Within DFT-r2SCAN, Ru5Nb2Si in Pbam, #55 is found to have a perceptual lightness L* of 80, an a* (CIELAB colour) of -1, a CIE 1976 b* coordinate of -4 and a colour coordinate C* (CIELAB) of 4.

Ag2SbBr6 in Pnnm was studied in r2SCAN+rVV10, where its electronic DOS at the Fermi energy equals 0.80 per eV per atom.

Pb2AgCs3Br9 in P-3m1, #164 was studied in r2SCAN+rVV10, where its average volume of cesium atoms by Bader partitioning equals 42.1 Å³, its average volume of silver atoms by Bader partitioning equals 17.8 Å³, its average volume of lead atoms by Bader partitioning equals 22.7 Å³ and its average volume of bromine atoms by Bader partitioning equals 39.8 Å³.

C4H18B12 in C2/c was studied in DFT-HSE06, where its computed energy gap equals 5.05 eV.

Within r2SCAN shifted to the HSE06 gap, HfCuNaS3 in P21/m, #11 is found to have a 589 nm refractive index along an indicatrix axis inclined at 28° to a of 2.52, a refractive index along the b axis at 589 nm of 2.86 and a refractive index (589 nm, 45° from c) of 2.94.

Li6BrCl5 in C2/m, #12 was studied in DFT-HSE06, where its computed energy gap equals 7.19 eV.

KLiYF5 in P21/c was studied in DFT-r2SCAN, where its energy above the convex hull equals 0.0 meV per atom, its E_coh equals 5.18 eV/atom and its D_calc equals 3.52 g cm⁻³.

ScMnNa2Te4 in P2/m, #10 was studied in r2SCAN+rVV10, where its magnetic polarization J equals 0.21 T and its DOS spin polarization at EF equals 83 %.

Within DFT-HSE06, NbMnCl6 in C2/c, #15 is found to have a computed energy gap of 1.58 eV.

Within DFT-r2SCAN, Al3CuY3Ge2 in P-62m, #189 is found to have an interband contribution to ε2 at 0.5 eV of 31, an interband contribution to ε2 at 0.75 eV of 15, an interband contribution to ε2 at 1 eV of 15, an interband contribution to ε2 at 1.25 eV of 22, an interband contribution to ε2 at 1.5 eV of 38 and an interband contribution to ε2 at 2 eV of 26.

Within r2SCAN+rVV10 shifted to the HSE06 gap, Ba3P2S8 in P-3m1, #164 is found to have a photon energy hν at the 1 per micron onset of direct absorption of 3.70 eV, a computed onset–gap separation (E_onset − E_gap) of 0.71 eV, a photon energy hν at the 10 per micron onset of direct absorption of 4.37 eV, a direct absorption coefficient at 589 nm of 0.00 per μm and an ideal PCE at 0.5 μm absorber thickness (direct transitions only) of 0.6 %.

Within r2SCAN+rVV10, Ba3OS2 in C2/c, #15 is found to have an energy above the convex hull of 107 meV per atom, an E_coh of 5.08 eV/atom and a D_calc of 4.51 g cm⁻³.

CuLa3 in Cmcm, #63 was studied in DFT-r2SCAN, where its computed energy gap equals 0.00 eV.

NiLa2C4 in Ibam, #72 was studied in DFT-r2SCAN, where its magnitude of the Ni quadrupole coupling constant equals 3.42 MHz and its highest zero-field quadrupole resonance frequency of the Ni nuclei equals 1.81 MHz.

Within DFT-r2SCAN, Zn3PdCa4 in Pmm2, #25 is found to have an abs. cross section per particle volume (small sphere in water, 400–700 nm) of 41 μm²/μm³ and an abs. cross section per particle volume (small sphere in water, 700–1350 nm) of 5.0 μm²/μm³.

Ir5Rh in Cmmm, #65 was studied in DFT-r2SCAN, where its electronic DOS at the Fermi energy equals 0.89 per eV per atom.

Within r2SCAN+U shifted to the HSE06 gap, Ni2O3H3Cl in R-3m, #166 is found to have a long-wavelength limit of the optical refractive index n∞ of 1.75, an electronic contribution to the dielectric constant of 3.06, a RI at 589 nm of 1.77, a birefringence in the long-wavelength limit of 0.019, a Δn at 589 nm of 0.022 and a V-number of 45.

Within DFT-r2SCAN, Cs2SrC2O6 in R-3m, #166 is found to have a me* (∥ ab) of 0.70 m_e and a me* along c of 3.5 m_e.

Within r2SCAN+rVV10, AlY3Te in C2/m, #12 is found to have a mean atomic volume of 28.7 Å3/atom.

AuK3H4 in Pmmn, #59 was studied in DFT-r2SCAN, where its computed energy gap equals 2.56 eV.

Within r2SCAN+rVV10, AuYSrTe3 in P21/m, #11 is found to have a mean atomic volume of 30.8 Å3/atom.

Ca2Ga3Sn in Cm was studied in DFT-r2SCAN, where its occupation n_5p per Sn atom equals 3.1 and its occupied Sn 5p band centre relative to EF equals -2.90 eV.

NiCu2Rb2F6 in C2/m, #12 was studied in r2SCAN+U shifted to the HSE06 gap, where its photon energy hν at the 1 per micron onset of direct absorption equals 3.89 eV, its computed onset–gap separation (E_onset − E_gap) equals 0.54 eV, its photon energy hν at the 10 per micron onset of direct absorption equals 4.02 eV, its direct absorption coefficient at 589 nm equals 0.00 per μm and its ideal PCE at 0.5 μm absorber thickness (direct transitions only) equals 0.5 %.

CsAgRuCl6 in C2 was studied in r2SCAN+rVV10, where its closest Ru–Cl contact distance equals 2.31 angstrom, its closest Ag–Cl contact distance equals 2.63 angstrom and its closest Cs–Cl contact distance equals 3.38 angstrom.